Calculated properties

- RbKBeH4 (rubidium potassium beryllium hydride) (#63): r2SCAN energy separation between the two highest valence bands 0.14 eV
- Ag2Zn(CO3)2 (#148): r2SCAN energy separation between the two highest valence bands 0.04 eV